Simulation summary

1. rhombohedral TiAlN$_{2}$ (space group R$\bar{3}$m): r²SCAN ΔE$_{f}$ -1.6 eV atom⁻¹
2. cubic Ni$_{20}$Fe$_{3}$B$_{6}$ (space group Fm$\bar{3}$m): r²SCAN ΔE$_{f}$ -0.2 eV atom⁻¹
3. tetragonal HgSrNa (space group P4/nmm): r2SCAN+rVV10 ΔE$_{f}$ -0.3 eV atom⁻¹
4. CoIr4 (space group R-3m): r²SCAN ΔE$_{f}$ 0.0 eV atom⁻¹
5. tetragonal SnIn$_{9}$Te$_{6}$ (space group I4/m): r2SCAN+rVV10 ΔE$_{f}$ -0.2 eV atom⁻¹
6. tetragonal InAu$_{5}$Cu$_{2}$ (space group I4/mmm): r²SCAN ΔE$_{f}$ -0.1 eV atom⁻¹
7. cubic Y$_{3}$LaO$_{6}$ (space group Ia$\bar{3}$): PBEsol ΔE$_{f}$ -3.6 eV atom⁻¹
8. Zr24W7N48Te (space group Cm): r²SCAN ΔE$_{f}$ -1.4 eV atom⁻¹
9. hexagonal Bi$_{2}$CoHf$_{6}$ (space group P$\bar{6}$2m): r2SCAN+rVV10 ΔE$_{f}$ -0.3 eV atom⁻¹
10. Bi8Ge7MoTe20 (space group Cm): r2SCAN+rVV10 ΔE$_{f}$ -0.1 eV atom⁻¹
11. orthorhombic TmCoO₃ (space group Pnma): r2SCAN+rVV10 ΔE$_{f}$ -2.7 eV atom⁻¹
12. CsCuO (space group Cmcm): HSE06 ΔE$_{f}$ -1.0 eV atom⁻¹
13. BaPt (space group P63/mmc): r²SCAN ΔE$_{f}$ -0.9 eV atom⁻¹
14. enargite-type Cu$_{3}$PS$_{4}$, spin-unpolarized: r²SCAN ΔE$_{f}$ -0.4 eV atom⁻¹
15. tetragonal Ga$_{2}$Zn$_{2}$Sm (space group I4/mmm): r²SCAN ΔE$_{f}$ -0.6 eV atom⁻¹
16. BaC2O2N2 (space group R-3c): r2SCAN+rVV10 ΔE$_{f}$ -1.4 eV atom⁻¹
17. orthorhombic CsTeF$_{5}$ (space group Pnma): r2SCAN+rVV10 ΔE$_{f}$ -2.6 eV atom⁻¹
18. trigonal Nb$_{4}$Ti$_{3}$Ba$_{8}$O$_{24}$ (space group P3m1): r2SCAN+rVV10 ΔE$_{f}$ -3.3 eV atom⁻¹
19. D03 Fe$_{3}$Ge: r²SCAN ΔE$_{f}$ 0.0 eV atom⁻¹
20. tetragonal SnZrY (space group P4/nmm): PBEsol ΔE$_{f}$ -0.7 eV atom⁻¹
21. tetragonal GaCd$_{2}$CuS$_{4}$ (space group I$\bar{4}$): r²SCAN ΔE$_{f}$ -0.7 eV atom⁻¹
22. rhombohedral Ag$_{5}$Pd$_{3}$ (space group R$\bar{3}$m): r²SCAN ΔE$_{f}$ -0.1 eV atom⁻¹
23. tetragonal AgPd$_{2}$Na (space group I4/mmm): r²SCAN ΔE$_{f}$ -0.1 eV atom⁻¹
24. LaPtSi (space group P213): r²SCAN ΔE$_{f}$ -1.2 eV atom⁻¹